r²SCAN + SOC predicts that electrons in the conduction band of Tl4GeS4 (space group Cc) has a S at carrier concentration 1e+18 cm⁻³ and T = 900 K of -712 μV/K, a S at carrier concentration 1e+19 cm⁻³ and T = 900 K of -514 μV/K, a S at carrier concentration 1e+20 cm⁻³ and T = 900 K of -318 μV/K and a S at carrier concentration 1e+21 cm⁻³ and T = 900 K of -130 μV/K.
r²SCAN + SOC predicts that electrons in the conduction band of potassium uranium oxide (K2U2O7) (space group P21/c) has a S at carrier concentration 1e+18 cm⁻³ and T = 900 K of -722 μV/K, a S at carrier concentration 1e+19 cm⁻³ and T = 900 K of -526 μV/K, a S at carrier concentration 1e+20 cm⁻³ and T = 900 K of -328 μV/K and a S at carrier concentration 1e+21 cm⁻³ and T = 900 K of -135 μV/K.
HSE06 + SOC gives electrons in the conduction band of zinc tin oxide (Zn2SnO4) (space group Cmmm) a S at carrier concentration 1e+18 cm⁻³ and T = 900 K of -454 μV/K, a S at carrier concentration 1e+19 cm⁻³ and T = 900 K of -260 μV/K and a S at carrier concentration 1e+20 cm⁻³ and T = 900 K of -99 μV/K.
r²SCAN + SOC predicts that free holes in lithium platinum hydride (Li2PtH2) (space group Immm) (remark: The undoped crystal's own electrons and holes change the coefficient by 10 μV/K or more up to 10²¹ per cm³ at 300 K, up to 10²¹ at 600 K and up to 10²¹ at 900 K, and the second set's often at heavier doping and lower temperature too. Those values hang on the overlap, and on giving electrons and holes the same relaxation time. r2SCAN can close a real gap. HSE06 gives these bands no gap) has a S at carrier concentration 1e+18 cm⁻³ and T = 900 K of 13 μV/K, a S at carrier concentration 1e+19 cm⁻³ and T = 900 K of 13 μV/K, a S at carrier concentration 1e+20 cm⁻³ and T = 900 K of 13 μV/K and a S at carrier concentration 1e+21 cm⁻³ and T = 900 K of 8 μV/K.